First-principles data

## Co(VO)2(PO4)2 (space group P21/c), (010) surface, ending in half a plane of O over V, from the bulk band edges
r²SCAN+U results
ionisation energy: 5.93 eV

## magnesium zinc oxide MgZn3O4 (space group Pmn21), (110) face, top layer ZnO, then ZnO, ZnO and MgO, from the bulk band edges
HSE results
ionisation energy: 7.27 eV

## Cd2OS (space group I-42d), (101) face, top layer half a plane of Cd, then S, from the bulk band edges
r²SCAN results
ionisation energy: 6.06 eV

## Cs3In2Br9 (space group P63/mmc), (0001) surface, ending in Cs over 3 Br, from the bulk band edges
HSE results
ionisation energy: 7.03 eV

## MgGa2TeSe3 (space group P1), (001) face, top layer half a plane of Ga, then 2 Se, from the bulk band edges
r²SCAN+rVV10 results
ionisation energy: 6.56 eV

## chromium dibromide (space group C2/m), (001) face, top layer Br, then Cr, from the bulk band edges
HSE results
ionisation energy: 6.64 eV

## cadmium zinc oxide CdZn4O5 (space group I-4m2), (100) face, top layer CdZn4O5, then CdZn4O5, from the bulk band edges
HSE results
ionisation energy: 6.73 eV

## FeC6H2O4N2·2H2O (space group P-1), (100) face, top layer H (out of H2O), then HO (out of H2O) and O, from the bulk band edges
HSE results
ionisation energy: 4.99 eV